Simulation summary

r2SCAN + spin-orbit coupling run on SrAgScSe3 (space group P21/m), CB electrons (remark: The undoped crystal's own electrons and holes change the coefficient by 10 μV/K or more up to 10¹⁸ per cm³ at 900 K, and the second set's often at heavier doping and lower temperature too. Those values hang on the gap, and on giving electrons and holes the same relaxation time. r2SCAN usually makes a gap too narrow. HSE06 gives these bands a gap of 1.40 eV) finished: maximum S²σ/τ at 300 K = 4.5 ×10¹⁰ W/(m K² s), maximum S²σ/τ at 600 K = 11 ×10¹⁰ W/(m K² s), maximum S²σ/τ at 900 K = 17 ×10¹⁰ W/(m K² s)
HSE06 + spin-orbit coupling run on Zn2SnF6 (space group P-31m), CB electrons finished: maximum S²σ/τ at 300 K = 3.1 ×10¹⁰ W/(m K² s), maximum S²σ/τ at 600 K = 14 ×10¹⁰ W/(m K² s), maximum S²σ/τ at 900 K = 26 ×10¹⁰ W/(m K² s)
HSE06 + spin-orbit coupling run on rock-salt CaTe (space group Fm-3m), holes finished: maximum S²σ/τ at 300 K = 4.9 ×10¹⁰ W/(m K² s), maximum S²σ/τ at 600 K = 13 ×10¹⁰ W/(m K² s), maximum S²σ/τ at 900 K = 23 ×10¹⁰ W/(m K² s)
r2SCAN + spin-orbit coupling run on CsSnSe3 (space group P-1), hole-type charge carriers (remark: The undoped crystal's own electrons and holes change the coefficient by 10 μV/K or more up to 10¹⁸ per cm³ at 900 K, and the second set's often at heavier doping and lower temperature too. Those values hang on the gap, and on giving electrons and holes the same relaxation time. r2SCAN usually makes a gap too narrow. HSE06 gives these bands a gap of 1.89 eV) finished: maximum S²σ/τ at 300 K = 7.4 ×10¹⁰ W/(m K² s), maximum S²σ/τ at 600 K = 15 ×10¹⁰ W/(m K² s), maximum S²σ/τ at 900 K = 18 ×10¹⁰ W/(m K² s)
r2SCAN + spin-orbit coupling run on BeF2 (space group P6222), CB electrons finished: maximum S²σ/τ at 300 K = 3.5 ×10¹⁰ W/(m K² s), maximum S²σ/τ at 600 K = 9.6 ×10¹⁰ W/(m K² s), maximum S²σ/τ at 900 K = 18 ×10¹⁰ W/(m K² s)
r2SCAN + spin-orbit coupling run on Bi2Si2O7 (space group C2/m), holes finished: maximum S²σ/τ at 300 K = 8.8 ×10¹⁰ W/(m K² s), maximum S²σ/τ at 600 K = 21 ×10¹⁰ W/(m K² s), maximum S²σ/τ at 900 K = 32 ×10¹⁰ W/(m K² s)
HSE06 + spin-orbit coupling run on c-Zr3N4 (space group I-43d), hole-type charge carriers finished: maximum S²σ/τ at 300 K = 9.8 ×10¹⁰ W/(m K² s), maximum S²σ/τ at 600 K = 30 ×10¹⁰ W/(m K² s), maximum S²σ/τ at 900 K = 54 ×10¹⁰ W/(m K² s)
r2SCAN + spin-orbit coupling run on AgRhS2 (space group P21/m), CB electrons (remark: The undoped crystal's own electrons and holes change the coefficient by 10 μV/K or more up to 10¹⁸ per cm³ at 900 K, and the second set's often at heavier doping and lower temperature too. Those values hang on the gap, and on giving electrons and holes the same relaxation time. r2SCAN usually makes a gap too narrow. HSE06 gives these bands a gap of 1.62 eV) finished: maximum S²σ/τ at 300 K = 15 ×10¹⁰ W/(m K² s), maximum S²σ/τ at 600 K = 38 ×10¹⁰ W/(m K² s), maximum S²σ/τ at 900 K = 67 ×10¹⁰ W/(m K² s)
r2SCAN + spin-orbit coupling run on (H3O)2ZrF6 (space group C2/c), CB electrons (remark: The electrons are so heavy that they may hop rather than move in bands, which the calculation assumes) finished: maximum S²σ/τ at 300 K = 3.7 ×10¹⁰ W/(m K² s), maximum S²σ/τ at 600 K = 3.8 ×10¹⁰ W/(m K² s), maximum S²σ/τ at 900 K = 3.2 ×10¹⁰ W/(m K² s)
HSE06 + spin-orbit coupling run on CuAu-ordered GaAlN2, CB electrons finished: maximum S²σ/τ at 300 K = 4.2 ×10¹⁰ W/(m K² s), maximum S²σ/τ at 600 K = 16 ×10¹⁰ W/(m K² s), maximum S²σ/τ at 900 K = 34 ×10¹⁰ W/(m K² s)
HSE06 + spin-orbit coupling run on BaNbO3 (space group P63/mmc), hole-type charge carriers finished: maximum S²σ/τ at 300 K = 11 ×10¹⁰ W/(m K² s), maximum S²σ/τ at 600 K = 25 ×10¹⁰ W/(m K² s), maximum S²σ/τ at 900 K = 37 ×10¹⁰ W/(m K² s)
HSE06 + spin-orbit coupling run on CsBaPS4 (space group Pnma), hole-type charge carriers finished: maximum S²σ/τ at 300 K = 12 ×10¹⁰ W/(m K² s), maximum S²σ/τ at 600 K = 19 ×10¹⁰ W/(m K² s), maximum S²σ/τ at 900 K = 23 ×10¹⁰ W/(m K² s)
HSE06 + spin-orbit coupling run on BaZnAs2O7 (space group P21/c), hole-type charge carriers (remark: The holes are so heavy that they may hop rather than move in bands, which the calculation assumes) finished: maximum S²σ/τ at 300 K = 4.3 ×10¹⁰ W/(m K² s), maximum S²σ/τ at 600 K = 5.4 ×10¹⁰ W/(m K² s), maximum S²σ/τ at 900 K = 5.6 ×10¹⁰ W/(m K² s)
HSE06 + spin-orbit coupling run on Ba2InO3F (space group P4/nmm), holes finished: maximum S²σ/τ at 300 K = 8.4 ×10¹⁰ W/(m K² s), maximum S²σ/τ at 600 K = 15 ×10¹⁰ W/(m K² s), maximum S²σ/τ at 900 K = 22 ×10¹⁰ W/(m K² s)
r2SCAN + spin-orbit coupling run on BiGa2BO6 (space group C2/c), holes finished: maximum S²σ/τ at 300 K = 9.6 ×10¹⁰ W/(m K² s), maximum S²σ/τ at 600 K = 16 ×10¹⁰ W/(m K² s), maximum S²σ/τ at 900 K = 18 ×10¹⁰ W/(m K² s)
r2SCAN + spin-orbit coupling run on CrN2 (space group P-6m2), electrons (remark: The undoped crystal's own electrons and holes change the coefficient by 10 μV/K or more up to 10¹⁸ per cm³ at 600 K and up to 10²⁰ at 900 K, and the second set's often at heavier doping and lower temperature too. Those values, of which some even have their sign reversed, hang on the gap, and on giving electrons and holes the same relaxation time. r2SCAN usually makes a gap too narrow. HSE06 gives these bands a gap of 0.47 eV) finished: maximum S²σ/τ at 300 K = 9.0 ×10¹⁰ W/(m K² s), maximum S²σ/τ at 600 K = 37 ×10¹⁰ W/(m K² s), maximum S²σ/τ at 900 K = 72 ×10¹⁰ W/(m K² s)